Formula, Symmetry, Method, Rb-site Vzz [×10²¹ V/m²], (Vxx − Vyy)/Vzz at the Rb site, Rb quadrupolar coupling constant CQ (absolute value) [MHz], Frequency of the uppermost Rb NQR line [MHz]
tetragonal Rb2PuO5, No. 123, DFT (r2SCAN), 5.23, 0.10, 16.9, 8.46